ZrTiS₄ (P2₁2₁2, no. 18) / r2SCAN+rVV10 / relative total energy (P4/nbm phase taken as zero): -126.1 meV atom⁻¹